cubic titanium nitride TiN in Fm3̄m, open step edge running parallel to [112̄] on N-terminated (111) terraces, step of single-layer height, not reconstructed, (7 11 9) vicinal model, terrace width = 13.4 Å, energetically preferred edge termination (PBEsol, midpoint chemical potentials), lowest edge coordination number 3 at N, step excess ΔN_N = −1 per period with respect to bulk and terraces by r2SCAN+rVV10 on rescaled PBEsol geometries (remark: this method missed its lab check; a single point with large forces left, so relaxing it would change the energy; the unreconstructed terrace may be unstable against steps) → step-edge formation energy per repeat (Δμ at the centre of the window between the elemental limits) -1298 meV, step energy per unit length at chemical potentials midway between the pure-element limits -250.3 meV/Å, ledge energy per edge period in equilibrium with a pure titanium reservoir -3344 meV, ledge energy per edge period in equilibrium with a pure nitrogen reservoir 747 meV
pre-reaction complex of the gas-phase ligand exchange Ir(CH₂CHCH₂)(CO)₃ + Zn(C₂H₅)₂ → Ir(C₂H₅)(CO)₃ + Zn(CH₂CHCH₂)(C₂H₅), S = 0 by ωB97X-D3(BJ) → r(Zn–C) for the bond made in the reaction 3.02 Å, MBO of the Zn–C bond that forms in the reaction 0.04
amorphous oxide with a metal composition of In:Ga:Zn = 1:4:1, O atom (bonded to 1 In and 2 Ga; 3.40 Å from the defect) at an O vacancy (charge 0; the missing O was bonded to 1 In and 2 Ga; nearest metals In at 1.2 Å, Ga at 1.6 Å, Ga at 3.2 Å, Ga at 3.3 Å and Ga at 3.4 Å) by LAK on r2SCAN geometries (remark: such values missed their lab check; a learned potential made the glass; includes a lasting rearrangement of the glass; the sign means little, as η is near 1) → ¹⁷O quadrupolar coupling constant C_Q -3.86 MHz
non-crystalline In-Ga oxide of metal composition In:Ga = 1:5, O atom (bonded to 2 In and 2 Ga; 3.28 Å from the defect) at an O vacancy (charge 0; the missing O was bonded to 3 Ga; nearest metals Ga at 1.4 Å, Ga at 1.8 Å, Ga at 2.2 Å, Ga at 3.4 Å and Ga at 3.4 Å) by r²SCAN (remark: such values missed their lab check; a learned potential made the glass) → ¹⁷O quadrupolar coupling constant C_Q -2.12 MHz, quadrupolar asymmetry parameter ηQ 0.67
an extra C atom in amorphous Mo2C, mean over cells, without zero-point energy by PBEsol on rescaled r2SCAN geometries (remark: not checked against measurements; exchange with the host's own atoms wasn't searched, and may be easier; for H in metallic glasses such barriers are mostly above the measured ones; a learned potential made the glass) → activation energy of permeation per atom, from diamond 2.28 eV
amorphous oxide with a metal composition of In:Ga:Zn = 1:2:1, Ga atom (bonded to 4 O at 1.78 to 1.90 Å), defect-free quenched configuration #7 by r2SCAN with semicore states (remark: such values missed their lab check; a learned potential made the glass) → C_Q(⁷¹Ga) 24.6 MHz
extra tungsten atom in amorphous hydrogenated silicon carbide (a-SiC:H) with H content of 42%, net charge +2, Fermi energy at midgap, cell average over ground-state sites by PBEsol on r2SCAN geometries (remark: not checked against measurements; the glass is a bond-switching model) → insertion energy relative to bulk W 5.41 eV, insertion energy relative to an isolated W atom -3.74 eV
clean RuAl(110) slab, surface Al atom (bonded to 6 Ru and 3 Al, and to C of the adsorbate; 0.1 Å below the adsorbate-free surface's top heavy atom) beside intact adsorbed phenol, at a coverage of 1.00/nm² by PBEsol ΔSCF on r2SCAN+rVV10 geometries (remark: its lab check passed, but had no case like this; its calibration, in a metal, may not carry over) → binding energy of the Al 2p3/2 photoemission line (zero at the Fermi level, calibrated using one measured line) 72.13 eV
cubic ruthenium silicide RuSi in Pm3̄m, Al(Ru) defect by optB86b-vdW on r2SCAN geometries (remark: not checked against measurements; may not be converged with the cell's size) → heat of solution of aluminum (references: bulk Al and bulk Ru) 2.92 eV
cubic nickel silicide Ni₃Si in Pm3̄m, Mg(Si) defect, element-rich limits at μi = μi(pure element) or where a vacancy formation energy reaches zero, other compounds neglected by PBEsol on r2SCAN geometries (remark: not checked against measurements) → Mg impurity formation energy in the Ni-rich limit, referenced to bulk Mg -0.19 eV, Mg impurity formation energy in the Si-rich limit, referenced to bulk Mg 1.93 eV
chlorinated α-Al2O3(0001), with 5.1 terminal Cl and 5.1 bridging OH per nm², band of the antisymmetric Al-O stretch of OH bonded to three Al (7 modes per cell), 1.4 nm² cell by GGA-PBEsol → average length of the stretching bonds 1.847 Å
cubic Si in Fd3̄m, tellurium on the silicon site at the undissociated 60° dislocation, Burgers vector 1/2⟨110⟩, line along ⟨110⟩, glide plane (111), core structure: glide set, with a 5/7 ring and its core atoms paired along the line, one defect per 15.4 Å of line by HSE06 on r2SCAN geometries (remark: the same calculation in r2SCAN missed its lab check) → binding energy to the dislocation (positive = attractive) at a Fermi level 0.23 eV above the VBM 0.45 eV, binding energy to the dislocation (positive = attractive) at a Fermi level 0.73 eV above the VBM 0.97 eV